Calculations on LuRu in Pm-3m with PBEsol yield a K0 of 141 GPa.
Calculations on Pd5SnSe2 in I4/mmm, tetragonal (-3% (001) biaxial strain) with rev-vdW-DF2 yield a DOS within ~0.2 eV of EF of 0.350 states/eV per atom.
Calculations on ScRhSi in P-62m, hexagonal with HSE06 yield a calculated Eg of 0.00 eV.
With HSE06, we obtain for ZrRuCoSi2 in I-4m2 a mean atomic volume of 14.3 Å³ per atom.
Calculations on Ca4TeSIBr in P2/m, monoclinic with LDA yield an enthalpy of formation of -1.75 eV/atom.
Calculations on CaMgS2 in R-3m, rhombohedral with PBEsol on HSE06 bands+SOC yield an isotropic average of the electron mobility at T = 300 K of 76.40 cm²/(V s), an electron mobility in the ab plane at 300 K of 76.80 cm²/(V s), a c-axis electron mobility at 300 K of 75.60 cm²/(V s), a μp at 300 K (isotropic average) of 36.08 cm²/(V s), a basal-plane hole mobility at 300 K of 22.79 cm²/(V s) and a 300 K hole mobility along the crystallographic c axis of 62.66 cm²/(V s).
Calculations on Ta2CrIr in P4/mmm, tetragonal (external pressure of 4 GPa) with HSE06 yield a mean atomic volume of 15.0 Å³ per atom.
With PBEsol, we obtain for stannite Cu2CdSnS4 in I-42m (at 3 GPa) a mean atomic volume of 19.9 Å³ per atom.
Calculations on Zr2Ti4CuAgN2 in I4/mmm with vdW-DF3-opt2 yield a mean atomic volume of 14.9 Å³ per atom.
With HISS, we obtain for LiHgBiF6 in P3, trigonal (+1% [0001] uniaxial strain, lateral dimensions fixed) a calculated direct band gap of 6.283 eV.
With PBEsol, we obtain for Hf2Ga in I4/mcm, tetragonal an enthalpy of formation of -0.44 eV/atom.
Calculations on wurtzite ZnO in P63mc (+0.5% uniaxial strain along [1-100]) with r2SCAN yield a calculated direct band gap of 1.231 eV. In experiments on unstrained ZnO (wurtzite, P63mc), the band gap is 3.37 eV (bulk).
With rSCAN, we obtain for Ca2ZnO3 in Cmc21 (remark: doubtful: it includes the strain energy of another functional's geometry) an enthalpy of formation of -2.62 eV/atom.
Calculations on ZnYSn2 in P4/mmm, tetragonal with HSE06 yield a C44 of 21.84 GPa, a Voigt-Reuss-Hill Poisson ratio ν_VRH of 0.342, an isotropic aggregate VP of 3.698 km/s, a vt (polycrystal) of 1.814 km/s and an elastic Debye temperature θD of 212.7 K.
Calculations on MgCd2ZnS4 in Pm, monoclinic with SevenNet-0 (machine-learned potential) (remark: without LO-TO splitting) yield a highest-frequency Γ mode without LO–TO splitting of 305 cm-1.
With PET-MAD-S 1.6 (machine-learned potential), we obtain for ZrPtIn5 in P4/mmm, tetragonal a lowest zone-center optical phonon frequency (negative if imaginary) of 68.30 cm-1.